{"formula": "cubic boron arsenide", "case": "Sn replacing As, net charge -1 e", "xc": "DFT (r2SCAN)", "diagonal element of the isotropic on-site force-constant matrix of Sn [eV/Å²]": 19.1}
{"formula": "ZnInGaO4 (indium gallium zinc oxide)", "sg": "R3m", "case": "Sn replacing Zn, ordered approximant, net defect charge +2 e", "xc": "DFT (PBEsol)", "remark": "its small supercell probably lowers the symmetry", "minimum principal value of the onsite force-constant tensor Φii of the tin atom [eV/Å²]": 24.9, "middle eigenvalue of the on-site force-constant matrix of Sn [eV/Å²]": 26.6, "Sn self-force constant along the stiffest principal axis [eV/Å²]": 26.6}
{"formula": "cubic indium(III) arsenide", "sg": "F-43m", "case": "Sn replacing In, net charge +1 e", "xc": "hybrid DFT (HSE06)", "diagonal element of the isotropic on-site force-constant matrix of Sn [eV/Å²]": 10.0}
{"formula": "beta-silicon carbide", "case": "Sn replacing C, uncharged", "xc": "hybrid DFT (HSE06)", "diagonal element of the isotropic on-site force-constant matrix of Sn [eV/Å²]": 27.4}
{"formula": "beta-silicon nitride", "case": "Sn replacing Si, uncharged", "xc": "hybrid DFT (HSE06)", "remark": "its small supercell probably lowers the symmetry", "minimum principal value of the onsite force-constant tensor Φii of the tin atom [eV/Å²]": 27.7, "middle eigenvalue of the on-site force-constant matrix of Sn [eV/Å²]": 32.5, "Sn self-force constant along the stiffest principal axis [eV/Å²]": 37.6}
{"formula": "wurtzite AlN", "sg": "P63mc", "case": "Sn on Al's site, charge -1", "xc": "DFT (PBEsol)", "minimum principal value of the onsite force-constant tensor Φii of the tin atom [eV/Å²]": 14.0, "middle eigenvalue of the on-site force-constant matrix of Sn [eV/Å²]": 14.0, "Sn self-force constant along the stiffest principal axis [eV/Å²]": 14.2}